Computed values

| crystal | symmetry | system | theory | result |
|---|---|---|---|---|
| (101)-oriented orthorhombic Y4CN surface | Imma | terminated by half a layer of N over 3 Y | DFT (r2SCAN) | specific surface energy 1.2 J m-2 |
| zinc-blende cadmium telluride | F-43m | Ga_Cd-Cl_Te complex | DFT (r2SCAN) | association energy for Cl_Te^• + Ga_Cd^• → (Cl_Te-Ga_Cd)^•• (energy cost of separating the pair) -0.46 eV |
| (100)-oriented monoclinic Mg8AgZn2 surface | C2/m | terminated by MgZn over Mg | DFT (r2SCAN) | specific surface energy 0.9 J m-2 |
| Zn3InGaO6 | R3m | interstitial H | r2SCAN with HSE06 band edges | donor level (0/+) above E_v 2.77 eV; donor level (0/+) below E_c 0.03 eV |